According to r2SCAN, crystalline V3AlN4 on amorphous Al2O3 (remark: a learned potential made the glass; this method failed its lab check) has a Φm,eff of 3.485 eV.